HSE06 with spin-orbit coupling predicts that Mg6Bi3As in Ia-3 has a HSE06 direct–fundamental gap difference including SOC of 0.00 eV and a HSE06 band gap reduction due to spin-orbit coupling of 0.55 eV. HSE06 with spin-orbit coupling gives Ba2Ag2PbBi2Te4 in P-3m1 a HSE06 direct–fundamental gap difference including SOC of 0.11 eV and a HSE06 band gap reduction due to spin-orbit coupling of -0.42 eV.